Calculated properties

cubic In₂O₃, vacancy–N defect pair (V_In–N_O), in its lowest form at each charge by hybrid DFT (HSE06) (remark: its two charges lie on unlike sites or axes; not checked against measurements) => transition level above valence band (+2/0) 2.38 eV, pressure coefficient of the transition level's height above the valence band (+2/0) -4 meV/GPa, pressure coefficient of the transition level's depth below the conduction band (+2/0) 41 meV/GPa
cuprite Cu₂O, copper divacancy (V_Cu–V_Cu), in its lowest form at each charge by DD-r²SCAN (remark: not checked against measurements) => relaxation volume (charge 0) -18.1 Å³
gaseous SiCl2(NH3), name: amminedichlorosilicon by binary-encounter-Bethe (BEB) theory on Hartree-Fock orbitals with an ωB97M-V threshold (remark: not checked against measurements) => electron-impact ionization rate coefficient (Maxwellian electrons, kT = 2 eV) 5.5e-16 m³/s, electron-impact ionization rate coefficient (Maxwellian electrons, kT = 3 eV) 3.7e-15 m³/s, electron-impact ionization rate coefficient (Maxwellian electrons, kT = 5 eV) 2.1e-14 m³/s, electron-impact ionization rate coefficient (Maxwellian electrons, kT = 10 eV) 1e-13 m³/s
low-density a-InGaZnO₄ (ρ = 5.24 g/cm³), Zn atom (bonded to 4 O; 3.47 Å from the defect) at an O vacancy holding one H (charge -1; as H on metal; the missing O was bonded to 2 Ga and 2 Zn; nearest metals Ga at 1.8 Å, Zn at 2.5 Å, Ga at 2.9 Å, In at 3.3 Å and Zn at 3.5 Å) by LAK on r²SCAN geometries (remark: such values missed their lab check; a learned potential made the glass; it may ionize in a larger cell; metals trap two of the electrons, and in HSE06 such forms are almost never as stable as charge +1; includes a lasting rearrangement of the glass) => quadrupole coupling C_Q of ⁶⁷Zn -32.6 MHz